First-principles data

| Formula | Case | Method | Remark | Result |
|---|---|---|---|---|
| amorphous InGaZnO4 with a low mass density of 5.24 g cm⁻³ | O atom (neighbours Ga at 1.75 Å (which has 3 O), Ga at 1.90 Å (4 O), Zn at 1.96 Å (4 O); 2.95 Å from the defect) at an O vacancy (charge +2; the missing O was bonded to 2 In and 1 Ga; nearest metals In at 2.4 Å, Ga at 2.5 Å, In at 2.6 Å, Ga at 3.2 Å and In at 3.4 Å), 1 eV broadening, energy scale calibrated to ZnO's measured peak | r²SCAN with a full core hole | not checked against measurements; a learned potential made the glass | σ_peak (O K-edge absorption, 1st of 4 peaks) 0.51 Mb; O K-edge XAS peak cross-section (peak 2 of 4) 0.78 Mb; σ_peak (O K-edge XAS, peak 3 of 4) 0.71 Mb; O K-edge absorption cross section at the 4th of 4 peaks 1.04 Mb |
| amorphous In-Ga-Zn oxide (In:Ga:Zn = 1:4:1) | O atom (neighbours Ga at 1.88 Å (which has 5 O), Ga at 1.91 Å (6 O), Ga at 2.02 Å (5 O)), defect-free, quenched sample 1, 1 eV broadening, energy scale calibrated to ZnO's measured peak | r²SCAN with half a core hole | not checked against measurements; a learned potential made the glass | σ_peak (O K-edge absorption, 1st of 2 peaks) 1.16 Mb; O K-edge XAS peak cross-section (peak 2 of 2) 1.20 Mb |